Calculated properties

Within DFT-r2SCAN, a disordered solid solution of NbN0.733S0.267 (P-6m2, no. 187) is found to have a mean separation between nearest-neighbor niobium and nitrogen atoms of 2.28 angstrom and a mean separation between nearest-neighbor niobium and sulfur atoms of 2.41 angstrom.
Within DFT-r2SCAN, a disordered solid solution of (Co0.75Cu0.25)2MnSn (Fm-3m, no. 225) is found to have a mean separation between nearest-neighbor cobalt and manganese atoms of 2.60 angstrom, a mean separation between nearest-neighbor cobalt and tin atoms of 2.61 angstrom, a mean separation between nearest-neighbor copper and manganese atoms of 2.65 angstrom and a mean separation between nearest-neighbor copper and tin atoms of 2.64 angstrom.
Within DFT-r2SCAN, a random alloy of Pt0.933Ag0.067S (P42/mmc) is found to have a mean separation between nearest-neighbor platinum and sulfur atoms of 2.32 angstrom and a mean separation between nearest-neighbor silver and sulfur atoms of 2.45 angstrom.
A disordered solid solution of Ti0.359Zr0.641S2 (P-3m1, no. 164) was studied in r2SCAN+rVV10, where its mean separation between nearest-neighbor titanium and sulfur atoms equals 2.45 angstrom and its mean separation between nearest-neighbor zirconium and sulfur atoms equals 2.55 angstrom.